First-principles data

| Formula | Symmetry | Case | Functional | Result |
|---|---|---|---|---|
| Cu2S3 | P3m1 | (01-11) surface | DFT (r2SCAN) | surface energy γ 0.3 J m-2 |
| triclinic Cs2Ir5O10 | P-1 | - | DFT (r2SCAN) | mass per unit volume 7.88 g cm⁻³; formation energy with respect to competing phases 55 meV per atom; cohesive energy 4.83 eV atom⁻¹; DOS(E_F) 0.63 per eV per atom |
| orthorhombic lithium ditellurite (Li2Te2O5) | Pbcn | (010) facet | DFT (r2SCAN) | surface energy γ 0.2 J m-2 |
| CsSnCl3 | Pnma | - | r²SCAN+rVV10 | shear elastic modulus 8 GPa; E-modulus 22 GPa |